Computed values

With CHGNet 0.3.0 (machine-learned potential), we obtain for the H-lanthanum borate (010) surface (d_slab = 10.3 Å) a surface energy γ of 0.77 J/m². Calculations on the ordered Cs0.5Rb0.5H (11-20) surface (R-3m, #166) (d_slab = 6.4 Å) with DFT-PBEsol yield a surface energy γ of 0.26 J/m². With SevenNet-0 (machine-learned potential), we obtain for the Al5N3As2 (100) surface (I-4m2, #119) (d_slab = 7.1 Å) a surface energy γ of 0.76 J/m². Calculations on the indium antimonide-I (110) surface (d_slab = 9.4 Å) with BLYP (remark: doubtful: it includes the strain energy of another functional's geometry) yield a surface energy γ of 0.24 J/m². With r²SCAN+D3(BJ)-ATM, we obtain for the LuThAl6 (11-20) surface (P-6m2, #187) (d_slab = 9.4 Å) a surface energy γ of 1.56 J/m². With PET-OMat-S (machine-learned potential), we obtain for the GeSi2N4 (010) surface (P21/m, #11) (d_slab = 7.4 Å) a surface energy γ of 2.41 J/m². Calculations on the (100) surface plane of tetrapalladium sulfide (Pd4S) (P-421c, #114) (d_slab = 7.7 Å) with DFT-PBEsol yield a surface energy γ of 1.58 J/m². With DFT-PBE, we obtain for the FePtPd2Ni2 (100) surface (C2, #5) (d_slab = 4.3 Å) (remark: doubtful: it includes the strain energy of another functional's geometry) a surface energy γ of 1.61 J/m². Calculations on the (101) surface plane of zirconia (ZrO2) (P42/nmc, #137) (d_slab = 11.8 Å) with r²SCAN+D3(BJ) yield a surface energy γ of 1.48 J/m². In the lab, ZrO2 (tetragonal, P42/nmc) shows a mean surface energy of 0.9 J/m² (powder, nanostructure, surface enthalpy, nanocrystalline, area from XRD crystallite size, oxide melt solution calorimetry). Calculations on the Ti3Nb2N5 (110) surface (I4/mmm, #139) (d_slab = 8.6 Å) with DFT-PBE (remark: doubtful: it includes the strain energy of another functional's geometry) yield a surface energy γ of 1.11 J/m². Calculations on the ordered AlP0.5As0.5 (11-20) surface (P3m1, #156) (d_slab = 5.9 Å) with PBE+D3 (remark: doubtful: it includes the strain energy of another functional's geometry) yield a surface energy γ of 0.96 J/m². Calculations on the (110) surface of alpha-WB (I41/amd) (5.5 Å film) with DFT-r2SCAN yield a surface energy γ of 2.63 J/m². With r²SCAN+D4, we obtain for the Al2BN3 (100) surface (Cmc21, #36) (d_slab = 8.9 Å) a surface energy γ of 3.12 J/m². With DFT (LDA), we obtain for the ordered In0.25Ga0.75Sb (11-20) surface (R3m, #160) (d_slab = 11.2 Å) (remark: doubtful: it includes the strain energy of another functional's geometry) a surface energy γ of 0.58 J/m². Calculations on the hexagonal close-packed palladium (10-10) surface (d_slab = 14.1 Å) with SevenNet-l3i5 (machine-learned potential) yield a surface energy γ of 1.02 J/m². When Pd (fcc, Fm-3m) is measured, the mean surface energy is 2.1 J/m². Calculations on the (11-20) surface of PtCoOSe (R3m) (4.7 Å film) with DFT-PBE yield a surface energy γ of 0.63 J/m². Calculations on the Ga6P3Sb2As (100) surface (C2, #5) (d_slab = 18.4 Å) with PBE+D3(BJ) (remark: doubtful: it includes the strain energy of another functional's geometry) yield a surface energy γ of 0.77 J/m². Calculations on the CoAg (11-20) surface (P-6m2, #187) (d_slab = 4.1 Å) with RPBE (remark: doubtful: it includes the strain energy of another functional's geometry) yield a surface energy γ of 0.90 J/m². Calculations on the MnP-type nickel monosilicide (100) surface (d_slab = 5.2 Å) with DFT (LDA) (remark: doubtful: it includes the strain energy of another functional's geometry) yield a surface energy γ of 2.54 J/m². With PBE+D3, we obtain for the ordered CdS0.2Te0.8 (11-20) surface (R3m, #160) (d_slab = 4.5 Å) (remark: doubtful: it includes the strain energy of another functional's geometry) a surface energy γ of 0.35 J/m². With MACE-MPA-0 (machine-learned potential), we obtain for the CoPtGeSi (010) surface (Pmc21, #26) (d_slab = 12.1 Å) a surface energy γ of 1.61 J/m². With vdW-DF, we obtain for the (110) surface of zinc-blende MgSe (F-43m) (4.2 Å film) a surface energy γ of 0.49 J/m². With DFT-PBEsol, we obtain for the NbSi2C3 (11-20) surface (P3m1, #156) (d_slab = 4.7 Å) a surface energy γ of 2.26 J/m². With DFT-PBE, we obtain for the (101) surface plane of bismuth oxytelluride (Bi2O2Te) (I4/mmm, #139) (d_slab = 11.4 Å) a surface energy γ of 0.45 J/m².